anatase TiO2(101) fluorinated to 5.2 terminal and 5.2 bridging F per nm², surface Ti atom (bonded to 2 F and 4 O, and to O of the adsorbate; 1.4 Å below the adsorbate-free surface's top heavy atom) beside intact adsorbed iPrOH, coverage 0.86 × 10¹⁴ cm⁻² / PBEsol ΔSCF on r2SCAN+rVV10 geometries (remark: its lab check passed, but had no case like this; less sure, as electrons probably drifted into a level that the hole pulls down; less sure for a transition metal in a compound) / Ti 2p3/2 chemical shift referenced to the substrate's own Ti 2p3/2 line: 0.68 eV
clean TiN(100), surface Ti atom (bonded to H and 5 N; 0.1 Å above the adsorbate-free surface's top heavy atom) beside the adsorbed product of the step SiH4 → SiH3* + H*, coverage 0.86 × 10¹⁴ cm⁻² / RPBE ΔSCF on r2SCAN+rVV10 geometries (remark: its lab check passed, but had no case like this; the program warned about the relaxation's electronic state; the product may have lower forms) / Ti 2p3/2 chemical shift referenced to the substrate's own Ti 2p3/2 line: 0.18 eV
bare C54-phase TiSi2(001), surface Ti atom (bonded to 8 Si, and to O and C of the adsorbate; 0.1 Å above the adsorbate-free surface's top heavy atom) beside reacted Co(CO)3(NO) (split into C3CoO3 (on Si and Ti), N (on Si and Ti) and O (on Si and Ti)), coverage 0.64 × 10¹⁴ cm⁻² / r2SCAN ΔSCF on r2SCAN+rVV10 geometries (remark: its lab check passed, but had no case like this; the thin slab distorts; the surface is metastable, as it has a lower form; other products may be lower) / Ti 2p3/2 chemical shift referenced to the substrate's own Ti 2p3/2 line: 0.70 eV / initial-state component of the Ti 2p3/2 binding energy shift with respect to the substrate line: 0.98 eV / final-state (screening) contribution to the Ti 2p3/2 binding energy shift from the substrate line: -0.28 eV